formula & case & theory & remark & ⁶⁷Zn NQCC (C_Q) [MHz] & η (EFG) \\
\hline
amorphous InGaZnO4 (cooled at 270 K/ps) & Zn atom (bonded to 5 O; 2.80 Å from the defect) at interstitial H (charge +1; as a hydroxyl; nearest metals Ga at 2.5 Å, Ga at 2.6 Å, Ga at 2.7 Å, In at 2.8 Å and Zn at 2.8 Å) & DFT-r2SCAN & such values missed their lab check; a learned potential made the glass & 18.1 & 0.48 \\